DFT results

[rev-vdW-DF2] CH₂NH adsorbate on Mo₃Si(110), Si-terminated: d(C_ads–Mo_surf), shortest = 2.22 Å, d(N_ads–Si_surf), shortest = 1.81 Å, d(N_ads–Mo_surf), shortest = 2.27 Å, internal C-H bond length of the adsorbate = 1.09 Å, internal C-N bond length of the adsorbate = 1.41 Å, internal N-H bond length of the adsorbate = 1.03 Å
[B2GP-PLYP-D3(BJ)//ωB97X-D3(BJ)] dissociative ionization of gaseous Se(OH)₂ to Se(OH)⁺ + OH + 2e⁻ by electron impact (remark: not checked against measurements): thermodynamic threshold energy at 0 K = 11.89 eV
[RPBE] cubic zirconium(III) nitride, diffusion of the O_{N}-V_{N} complex, path: the lowest for long-range travel (remark: not checked against measurements): E_mig = 3.27 eV
[rev-vdW-DF2] reaction Ti(HN(CH3)2)(N(CH3)2)2(NH2)(Cp)* → Ti(N(CH3)2)2(NH2)(Cp)* + HN(CH3)2* on N/Ti-terminated TiN(100) (remark: this method missed its lab check): energy barrier for the surface reaction from the adsorbed initial state = 0.03 eV
[transition-state theory on r²SCAN+rVV10] clean W(110), reaction [C5H7O2]* + HfCl4 → Cl* + [C5H7O2]HfCl3* at a full inhibitor layer of acetylacetone (enol) (bound by Hacac → C5H7O2* + ½ H2; 2.7 per nm²), A = 1.48 nm², P = 10 Pa (remark: not checked against measurements; a higher saddle may lie on the way; an unconfirmed saddle; the product can fall back, so it assumes a further step that takes 1 s; with estimated vibrations): log10 of the site-normalized net reaction rate in s⁻¹ at 150 °C, with competing channels neglected = -14.1, log10 of the site-normalized net reaction rate in s⁻¹ at 250 °C, with competing channels neglected = -14.1, log10 of the site-normalized net reaction rate in s⁻¹ at 350 °C, with competing channels neglected = -14.0
[LAK on r²SCAN geometries] amorphous In-Ga-Zn oxide (In:Ga:Zn = 4:2:3), In atom (bonded to 5 O; 3.36 Å from the defect) at an O vacancy (charge +2; the missing O was bonded to 2 In and 2 Zn; nearest metals In at 2.2 Å, Zn at 2.3 Å, Zn at 2.4 Å, In at 2.5 Å and In at 3.4 Å) (remark: such values missed their lab check, which had only other elements; a learned potential made the glass): ¹¹⁵In quadrupole coupling C_Q (eQV_zz/h) = 115 MHz
[LAK on r²SCAN geometries] low-density amorphous InGaZnO₄ (5.53 g/cm³), O atom (bonded to 3 In and 1 Zn; 3.86 Å from the defect) at an O vacancy holding one H (charge +1; as H on metal; the missing O was bonded to 4 In; nearest metals In at 2.2 Å, In at 2.3 Å, In at 2.5 Å, In at 2.5 Å and Ga at 3.5 Å) (remark: such values missed their lab check; a learned potential made the glass): C_Q (e²qQ/h) of ¹⁷O = 0.83 MHz
[rev-vdW-DF2 on r²SCAN+rVV10 geometries] one Ag atom on suspended single-layer 1H-WSe₂ with a vacancy cluster of one W plus three nearest-neighbour Se atoms, cut from the top face (remark: the same calculation in r2SCAN+rVV10 missed its lab check): −ΔE_ads at the most stable site, relative to the free atom = 2.37 eV, energy at the top of the pass-through barrier, relative to the atom far from the sheet = -2.12 eV, energy at the most stable site relative to an adatom on the pristine sheet = -1.78 eV, saddle-point energy for permeation through the sheet, relative to an adatom on the pristine sheet = -1.53 eV
[PBE0-D3(BJ)] gas-phase reaction RuF3 + SiH4 → RuHF2 + SiH3F (remark: not checked against measurements; the reactants first form a complex; oxidative addition wasn't searched): one-step barrier height in enthalpy at 298 K with respect to the free reactants = -39.1 kJ mol⁻¹, entropy of activation at 298 K and 1 bar (elementary step, from separated reactants) = -139 J/(mol K)
[HSE06 ΔSCF on r²SCAN+rVV10 geometries] non-crystalline HfO₂ carrying 6.7 OH per nm² of surface, surface Hf atom (bonded to 6 O, and to Cl of the adsorbate; 3.3 Å below the adsorbate-free surface's top heavy atom) beside intact adsorbed SiMe3Cl, adsorbate coverage of 0.84 per nm² (remark: its lab check passed, but had no case like this; one small patch, and a learned potential made the glass; its calibration, in a metal, may not carry over; less sure for a transition metal in a compound): Hf 4f7/2 binding energy (referenced to the vacuum level of the adsorbate-free surface, calibrated to one measured line) = 20.78 eV
[optB88-vdW//rev-vdW-DF2] H₂* on CH₃-precovered Ru(0001), 6.9 CH₃ nm⁻², supercell area of 1.02 nm² (remark: the same calculation in rev-vdW-DF2 missed its lab check on clean surfaces; it may split as it lands): ΔΔE_ads vs. clean surface (positive = weaker binding) = 0.08 eV
[PBE0-D3(BJ)//ωB97X-D3(BJ)] reactant complex of the gas-phase ligand exchange Ru(C2H5)Cp(CO)2 + AlCl3 → Ru(C2H5)Cl(CO)2 + AlCpCl2, singlet spin state (remark: not checked against measurements): enthalpy relative to the separated reactants at 298 K = -60.6 kJ mol⁻¹
[r2SCAN] interstitial H at the coincidence interface of C54 TiSi2(001) with Ta-terminated WC-type TaN(0001), most stable interstitial site, one solute atom per 1.38 nm², matched at 7:19 surface cells, rotated by 4.2°, TaN strained by -1.2% and -1.8%, with a the shortest axis and c the longest (remark: not checked against measurements; an idealized interface, with no sites tried inside the TaN; the host has moments that may be an artifact): segregation energy, E_seg, with the solute at an interstitial site in bulk TiSi₂ as reference (negative for attraction) = -0.68 eV
[rev-vdW-DF2//r²SCAN+rVV10] SnMe4 adsorbed on hydroxylated α-Al2O3(0001), with 15.3 bridging OH per nm², non-dissociative adsorption, θ = 0.73 nm⁻² (remark: not checked against measurements): E_ads (negative for stable adsorption) = -0.45 eV
[scalar-relativistic PBE0] an isolated pair of neutral Be and Mg atoms, lowest electronic state found, classical scattering by the repulsive part of the potential, by centre-of-mass energy (remark: not checked against measurements): momentum transfer cross-section σmt at a collision energy of 100 eV = 1.47 Å², momentum transfer cross-section σmt at a collision energy of 300 eV = 0.700 Å², momentum transfer cross-section σmt at a collision energy of 1000 eV = 0.245 Å², momentum transfer cross-section σmt at a collision energy of 3000 eV = 0.0763 Å²
[CCSD(T)//ωB97X-D3(BJ)] gas-phase dissociation TiCl(OEt) → Ti(OEt) + Cl (remark: not checked against measurements; a ground state's spin is unsure): BDE(0 K) = 5.46 eV
[r²SCAN+rVV10] clean Si-Co-Si trilayer-terminated CoSi₂(111), C atom (bonded to 3 H and C; one of 2 alike) of intact adsorbed HNEt2, adsorbate coverage of 0.91 per nm²: bond length d(C-H) = 1.09 Å, C-C bond distance = 1.51 Å, z − z(top heavy atom of the adsorbate-free surface) = 3.3 Å
[ωB97M(2)//PBE0-D3(BJ)] gas-phase reaction GeCl3(NEt2) → GeHCl3 + EtN=CHMe (remark: not checked against measurements): Δ‡H at 298 K (one step) = 278.8 kJ mol⁻¹
[LAK on r²SCAN geometries] a-In–Ga–Zn–O with cation ratio In:Ga:Zn = 1:1:4, Ga atom (bonded to 4 O; 2.85 Å from the defect) at interstitial H (charge -1; as a hydroxyl; nearest metals Zn at 2.4 Å, Zn at 2.5 Å, Ga at 2.5 Å, Ga at 2.8 Å and In at 3.2 Å) (remark: such values missed their lab check; a learned potential made the glass; it may ionize in a larger cell; metals trap two of the electrons, and in HSE06 such forms are almost never as stable as charge +1; includes a lasting rearrangement of the glass): quadrupole interaction constant C_Q of the ⁷¹Ga nucleus = -12.7 MHz
[HSE06-D3(BJ)//r²SCAN+rVV10] hydroxylated m-ZrO₂(1̄11) slab carrying 4.5 bridging OH per nm², MoO2Cl2 adsorbed, surface cell area 1.33 nm² (remark: not checked against measurements; includes a rearrangement of the surface): molecular adsorption energy, E(surface + molecule) − E(surface) − E(molecule) = -2.89 eV
[r²SCAN+rVV10] monoclinic (P21/c) HfO2 with Sc on 12.5% of the cation sites and Ta on 12.5% of the cation sites, stress-free, one quasi-random Hf24Sc4Ta4O64 cell: O effective coordination number = 3.4, mean bond length of oxygen atoms = 2.113 Å
[transition-state theory on rev-vdW-DF2//r²SCAN+rVV10] amorphous Ta2O5 with 4.7 OH per nm², reaction O-H* + HfCp(NMe2)3 → O-Hf(C5H5)(NMe2)2* + HNMe2 (HfCp(NMe2)3 = (cyclopentadienyl)tris(dimethylamido)hafnium), 1.27 nm² cell, gas at 10 Pa (remark: this method missed its lab check on sticking probabilities; an upper limit; no saddle was found; one patch of a glass that a learned potential made; the slab has a lower form): log10 of the site-normalized net reaction rate in s⁻¹ at 150 °C, with competing channels neglected = 4.1, log10 of the site-normalized net reaction rate in s⁻¹ at 250 °C, with competing channels neglected = 4.1, log10 of the site-normalized net reaction rate in s⁻¹ at 350 °C, with competing channels neglected = 4.0, log10 of the site-normalized net reaction rate in s⁻¹ at 450 °C, with competing channels neglected = 4.0
[PBEsol] amorphous SiO₂ surface carrying 4.1 × 10¹⁴ OH/cm², band of the O-H stretch of hydrogen-bonded OH bonded to Si (the lower in wavenumber of 2 such; one mode per cell) at the reacting site after the step O-H* + SiH3(NiPr2) → O-SiH3* + HNiPr2, 1.5 nm² surface cell (remark: not checked against measurements; one small patch, and a learned potential made the glass; the product may have lower forms; rough, from few k-points): integrated IR absorption intensity per cell, summed over both in-plane polarisations = 2500 km/mol
[HSE06] Al₀.₇₅Sc₀.₂₅N (wurtzite), Gd content 8.33% of cation sites, σ = 0, single SQS configuration, Al₃₂Sc₁₂Gd₄N₄₈ (remark: this method missed its lab check; 4f levels left out): calculated band gap (counting any defect levels) = 4.4 eV